Mo/o-Hf<sub>0.5</sub>Zr<sub>0.5</sub>O<sub>2</sub>/Mo stack in short circuit ((001)-oriented Pca2_1 film, (110)-oriented metal), 8 cation planes thick, ordered alloy, bcc Mo strained to fit the film, abrupt single-domain model, polarization counted from cubic fluorite, with Nb in place of the metal of the electrode's first plane at its top interface, polarized away from the top interface, planes counted from the interface that the polarization points away from
functional: r²SCAN+rVV10
remark: not checked against measurements
DOS at the Fermi level in cation layer 7: 0.0094 per eV per cation
DOS at the Fermi level in cation layer 8: 0.18 per eV per cation

w-GaN(0001) capacitor with RuO<sub>2</sub>-terminated SrRuO<sub>3</sub>(001) electrodes under short-circuit boundary conditions, 8 cation planes thick, cubic perovskite SrRuO3 strained to fit the film, single domain, planes counted from the interface that the polarization points away from
functional: r²SCAN+rVV10
remark: not checked against measurements; an electrode reconstructed; an interface reacted
DOS at the Fermi level in cation layer 7: 0.0053 per eV per cation
DOS at the Fermi level in cation layer 8: 0.022 per eV per cation